DFT results

[r2SCAN on HSE06 geometries] α-quartz SiO2 in P3221, As on Si's site next to a vacancy of O, charge 0, spin 1/2, about C1 symmetry, nucleus: O with 2 Si at 1.62 Å, 1.62 Å from the atom with the most spin, the lower in isotropic coupling's size of 2 such: e²qQ/h for ¹⁷O = -4.96 MHz, local spin population from Voronoi analysis = 0.056 electrons